DFT results

| crystal | space group | system | theory | remark | result |
|---|---|---|---|---|---|
| cobalt disilicide (CoSi2) | Fm-3m | Au hopping between interstitial positions | DFT-r2SCAN | - | Bader charge of Au (in the lowest state) -1.69 e; magnetic moment of Au (in the lowest state) 0.0 μB; relaxation volume (in the lowest state) 14.8 Å³; shortest Au-Si distance (in the lowest state) 2.50 Å; shortest Au-Co distance (in the lowest state) 2.66 Å |
| gas-phase dissociation AlMe2(acac) → AlMe(acac) + CH3 | - | acac: acetylacetonato | B2GP-PLYP-D3(BJ)//ωB97X-D3(BJ) | not checked against measurements | bond dissociation energy at 0 K 3.70 eV |
| low-density amorphous structure of InGaZnO4 at 5.24 grams per cubic centimetre | - | Ga atom (bonded to 4 O; 2.99 Å from the defect) at interstitial H (charge -1; as H on metal; nearest metals Ga at 1.6 Å, Zn at 1.8 Å, Ga at 3.0 Å, Zn at 3.2 Å and Ga at 3.3 Å) | DFT-r2SCAN | not checked against measurements; a learned potential made the glass; usually not the lowest form at this charge; without the cell's charged background, about 0.2 eV higher per unit of positive charge; with the core hole its sign may differ | initial-state Ga 1s binding-energy shift (relative to its element's mean in the defect-free film) 0.30 eV; initial-state Ga 1s binding-energy shift (relative to the same atom without the defect) 0.24 eV |
| transition structure for the gas-phase insertion reaction between HfCl4 and SiF2 to give Hf(SiClF2)Cl3 | - | elementary reaction 1 of 2 in the spin-singlet route | ωB97X-D3(BJ) | - | Hf-Cl distance (bond that the reaction breaks) 2.50 Å; Hf-Cl Mayer bond order (bond that the reaction breaks) 0.65; Hf-Si distance (bond that the reaction forms) 3.27 Å; Hf-Si Mayer bond order (bond that the reaction forms) 0.04; Si-Cl distance (bond that the reaction forms) 2.45 Å; Si-Cl Mayer bond order (bond that the reaction forms) 0.55 |
| alpha-alumina | R-3c | Ru in an interstitial position, lowest formation energy configuration for each q | DFT-HSE06 | not checked against measurements | relaxation volume (charge +3, Fermi level at the valence band top) 19.0 Å³; relaxation volume (charge +3, Fermi level at the conduction band bottom) 43.6 Å³ |
| perovskite polymorph of SrSnO3 | - | (001) thin film, -1% in-plane biaxial strain, P21/m, pseudocubic setting with a ≤ b, single domain, clamped cell, 0 K | r2SCAN+rVV10 with PBEsol's Born charges and ε∞ | not checked against measurements | mean static permittivity 15.5; static permittivity normal to the film 16.4; static permittivity along a 14.9; static permittivity along b 15.3; static permittivity along c 16.4 |
| inward diffusion of B at the ferromagnetic Co(0001) surface | - | 2.1 × 10¹⁴ B atoms/cm², from the preferred adsorption site to the preferred site up to 2.15 Å below the surface | RPBE + harmonic transition-state theory on rescaled rev-vdW-DF2 geometries and vibrations | not checked against measurements | log10 of the rate constant in s⁻¹ (200 °C) -0.9; log10 of the rate constant in s⁻¹ (300 °C) 1.5; log10 of the rate constant in s⁻¹ (400 °C) 3.1 |
| single Al atom on freestanding monolayer 1H-MoS2 with one Mo and three adjacent S atoms removed from the upper face | - | - | rev-vdW-DF2 on r2SCAN+rVV10 geometries | the same calculation in r2SCAN+rVV10 missed its lab check | binding energy (at its deepest site, against the free atom, positive if bound) 4.28 eV; energy relative to an adatom on the pristine sheet (at its deepest site) -2.79 eV |
| gas-phase reaction [LuI3]2 → 2 LuI3 | - | - | ωB97M-V//PBE0-D3(BJ) | not checked against measurements | dissociation enthalpy at 298 K 201.5 kJ/mol; Gibbs energy of reaction at 298 K and 1 bar 147 kJ/mol; Gibbs energy of reaction at 500 K and 1 bar 106 kJ/mol; Gibbs energy of reaction at 700 K and 1 bar 65 kJ/mol |
| a-SiO2 (4.1 OH/nm²) | - | band of the rock of CH3 bonded to Si (mixed with the antisymmetric Si-C stretch of CH3 bonded to Si; the 3rd highest in wavenumber of 3 such; 3 modes per cell) at the reacting site after the step O-H* + SiMe3(OEt) → O-SiMe3* + EtOH, 1.5 nm² per periodic cell | r2SCAN+rVV10 | not checked against measurements; one small patch, and a learned potential made the glass; the product may have lower forms | infrared intensity (per cell, field normal to the surface) 0.3 km/mol |
| Ga substituting for Al at the Σ5 (210)[001] symmetric tilt grain boundary in fcc Al | - | one Ga atom per 0.18 nm² of boundary, pulled along its normal at 0 K with the lateral lattice held, 32-site bicrystal 4.0 Å across at its narrowest with boundaries 15 Å apart | RPBE | not checked against measurements; usually a few % past an instability | ideal tensile strength (the highest normal stress) 6.4 GPa |
| pair of neutral Be and Na atoms in vacuum | - | lowest-energy electronic state found | scalar-relativistic r2SCAN | - | highest occupied orbital energy (0.6 Å apart) -3.06 eV; highest occupied orbital energy (0.7 Å apart) -2.93 eV; highest occupied orbital energy (0.8 Å apart) -3.12 eV; highest occupied orbital energy (0.9 Å apart) -3.30 eV; highest occupied orbital energy (1 Å apart) -3.45 eV; highest occupied orbital energy (1.1 Å apart) -3.52 eV |
| interstitial H near the interface of amorphous Al2O3 on amorphous InGaZnO4 | - | 1.7 Å into the amorphous InGaZnO4 from interface 1, bonded to 1 O at charge +1, bonded to 1 Ga + 1 In at charge -1, Fermi level at the VBM of amorphous InGaZnO4, against H2 molecules | DFT-r2SCAN | one site in one model; not checked against measurements | formation energy (charge +1) -2.25 eV |
| (100)-oriented β-ZrF4 surface | - | reaction Zr* + 4 F* + NH3(g) → Zr vacancy + ZrF4(NH3)(g) at a top Zr atom (originally bonded to 6 F), 1.54 nm² slab cell | RPBE//r2SCAN+rVV10 | not checked against measurements | overall reaction energy per atom removed -0.03 eV |
| organosilica glass (SiCOH) with equimolar CH3 and Si (model composition Si22C22O33H66) | - | one NH3 molecule, in the limiting constriction of one cell, whose centre lies 1.51 Å from the nearest atom of the undistorted network, shortest contact 2.10 Å for H···H | PBE0-D3(BJ) on r2SCAN+rVV10 geometries | not checked against measurements; the glass is a bond-switching model; one of the path's saddles is unconfirmed, so the barrier may be too low | barrier to permeation (highest point of the easiest path through the glass, relative to the free gas) -0.03 eV; barrier to diffusion (highest point of the easiest path through the glass, relative to the lowest site) 0.33 eV |
| SiF2I(ads) → SiFI(ads) + F(ads) on Ni-terminated δ-Ni2Si(100) (axes b < a < c) | - | - | harmonic transition-state theory on rev-vdW-DF2 | this method missed its lab check on barriers; a bond is so stretched that an adsorbate may be little more than its pieces | log10 of the forward rate constant in s⁻¹ (200 °C) -0.2; log10 of the forward rate constant in s⁻¹ (300 °C) 2.0; log10 of the forward rate constant in s⁻¹ (400 °C) 3.6 |